Simulation summary

When Ti4Co16CuNi3 (space group P-43m) is calculated with r2SCAN meta-GGA (remark: doubtful), the atomic volume is 11.8 Å3/atom.
We ran r2SCAN meta-GGA on InGaBi2(110) surface (space group I-42d, No. 122) (6.9 Å thick film) and found that its valence band maximum below the vacuum level is 4.34 eV.
When Mg2HgZnS4(100) surface (space group I-42m, No. 121) (14.2 Å thick film) is calculated with HISS+SOC, the valence band maximum below the vacuum level is 6.83 eV.
When Al2BAs3 (space group Imm2) is calculated with PBEsol+D3(BJ), the theoretical band gap is 0.64 eV.